{"formula": "IrNi3Si4", "sg": "No. 6", "case": "-1.5% (010) biaxial strain", "xc": "r²SCAN", "maximum first-shell bond length around silicon [Å]": 2.692, "ε⊥ (normal to the (010) plane) [%]": 1.922}
{"formula": "lanthanum disilicate", "sg": "No. 11", "case": "+1% (001) biaxial strain", "xc": "r²SCAN", "maximum first-shell bond length around silicon [Å]": 1.679}
{"formula": "SnSi5C6", "sg": "Cm", "case": "-1.2% biaxial strain in the (001) plane", "xc": "GGA-PBEsol", "maximum first-shell bond length around silicon [Å]": 1.942, "ε⊥ (normal to the (001) plane) [%]": 0.812}
{"formula": "FeB-type titanium monosilicide", "sg": "No. 62", "xc": "LDA", "maximum first-shell bond length around silicon [Å]": 2.725}
{"formula": "SiGe", "sg": "Iba2", "case": "+1.2% biaxial strain in the (001) plane", "xc": "GGA-PBEsol", "maximum first-shell bond length around silicon [Å]": 2.448, "ε⊥ (normal to the (001) plane) [%]": -0.701}
{"formula": "LaZr3Si4", "sg": "No. 6", "case": "-0.75% (001) biaxial strain", "xc": "r²SCAN", "maximum first-shell bond length around silicon [Å]": 3.192, "ε⊥ (normal to the (001) plane) [%]": 0.713}
{"formula": "WMoSi4", "sg": "No. 3", "case": "-1.5% (001) biaxial strain", "xc": "GGA-PBEsol", "maximum first-shell bond length around silicon [Å]": 2.638, "ε⊥ (normal to the (001) plane) [%]": 0.974}
{"formula": "SnGe3Si2N8", "sg": "No. 6", "case": "under uniaxial strain of +1.6% in the [100] direction", "xc": "GGA-PBEsol", "maximum first-shell bond length around silicon [Å]": 1.808, "strain averaged over the two transverse directions [%]": -0.617}
{"formula": "ZrW2TiSi4", "sg": "Pmm2", "case": "at 16 GPa", "xc": "r²SCAN", "maximum first-shell bond length around silicon [Å]": 3.100, "volume strain εV [%]": -8.061}
{"formula": "Ni2Pt2GeSi3", "sg": "Pm", "case": "-1.6% uniaxial strain along [010]", "xc": "GGA-PBE", "maximum first-shell bond length around silicon [Å]": 2.824, "strain averaged over the two transverse directions [%]": 0.608}
{"formula": "Ge3Si3N8", "sg": "Cc", "case": "at 5 GPa", "xc": "r²SCAN", "maximum first-shell bond length around silicon [Å]": 1.752, "volume strain εV [%]": -2.262}
{"formula": "Ti3PtSi4", "sg": "No. 6", "case": "+1.6% (001) biaxial strain", "xc": "GGA-PBEsol", "maximum first-shell bond length around silicon [Å]": 2.749, "ε⊥ (normal to the (001) plane) [%]": -2.246}